Calculated properties

r2SCAN+SOC + Boltzmann transport gives Cu2Lu (Imma, No. 74) (remark: the same calculation in r2SCAN missed its lab check) a λa at 295 K, electron mean free path from (ρλ)_a/ρph,a of 6.25 nm, a λb at 295 K, electron mean free path from (ρλ)_b/ρph,b of 6.60 nm, a c-axis electron mean free path at 295 K, ρλ/ρph of 5.61 nm, a current-weighted electron MFP along a at 295 K of 7.23 nm, a current-weighted average electronic mean free path in the b direction at 295 K of 7.63 nm and a current-weighted electron mean free path along the c axis at 295 K of 6.29 nm.